First-principles data

According to DFT-PBEsol, Ti6AgSb2 (P-62m, hexagonal) has a bulk modulus B of 127 GPa.